DFT results

According to r2SCAN, Si on N's site in ScAl7N8 (Cm) (an ordered alloy, on the 2a site with 4 Al neighbours at a mean 1.94 Å) has a nearest-neighbor Si-Al distance (charge state -1) of 2.25 Å and a silicon displacement from the lattice site in the -1 charge state of 0.06 Å.